Computed values

Within r2SCAN meta-GGA, an extra Be atom in amorphous Zr41Si11N48 (relaxed from the largest voids, mean over sites) (remark: this method missed its lab check; a learned potential made the glass; the glass settled further at some sites; single hops understate the barrier to diffusion) is found to have a barrier of the easiest single hop of 1.18 eV and a solution energy at the easiest hop's saddle (against bulk Be) of 0.97 eV.
Within RPBE on r2SCAN geometries, an extra Zr atom in amorphous MoN (relaxed from the largest voids, mean over sites) (remark: the same calculation in r2SCAN missed its lab check; a learned potential made the glass; a lower path may be missing; the glass settled further at some sites; some hops don't start from their lowest state; single hops understate the barrier to diffusion) is found to have a barrier of the easiest single hop of 1.65 eV and a solution energy at the easiest hop's saddle (against bulk Zr) of -0.35 eV.
Ga_i in amorphous Ru80P20 (relaxed from the largest voids, site-averaged) was studied in r2SCAN meta-GGA (remark: this method missed its lab check; a learned potential made the glass; single hops understate the barrier to diffusion), where its barrier of the easiest single hop equals 1.06 eV.
Hf_i in amorphous Cu50Ta50 (relaxed from the largest voids, site-averaged) was studied in RPBE on r2SCAN geometries (remark: the same calculation in r2SCAN missed its lab check; a learned potential made the glass; some hops end in hardly any well; single hops understate the barrier to diffusion), where its barrier of the easiest single hop equals 1.27 eV.
P_i in amorphous Ti35Al15N50 (relaxed from the largest voids, site-averaged) was studied in PBEsol on r2SCAN geometries (remark: the same calculation in r2SCAN missed its lab check; a learned potential made the glass; other atoms move most in some hops; some hops don't start from their lowest state; single hops understate the barrier to diffusion), where its barrier of the easiest single hop equals 1.25 eV and its solution energy at the easiest hop's saddle (against bulk P) equals 1.19 eV.
Ti_i in amorphous Ru50Zr50 (relaxed from the largest voids, site-averaged) was studied in r2SCAN meta-GGA (remark: this method missed its lab check; a learned potential made the glass; some hops end in hardly any well; single hops understate the barrier to diffusion), where its barrier of the easiest single hop equals 1.14 eV.
La_i in amorphous W36Si14N50 (relaxed from the largest voids, site-averaged) was studied in PBEsol on r2SCAN geometries (remark: the same calculation in r2SCAN missed its lab check; a learned potential made the glass; the glass settled further at some sites; single hops understate the barrier to diffusion), where its barrier of the easiest single hop equals 2.48 eV and its solution energy at the easiest hop's saddle (against bulk La) equals -0.40 eV.
Within PBEsol on r2SCAN geometries, Hf_i in amorphous Hf41Si11N48 (relaxed from the largest voids, site-averaged) (remark: the same calculation in r2SCAN missed its lab check; a learned potential made the glass; some hops don't start from their lowest state; single hops understate the barrier to diffusion) is found to have a barrier of the easiest single hop of 1.17 eV and a solution energy at the easiest hop's saddle (against bulk Hf) of 0.83 eV.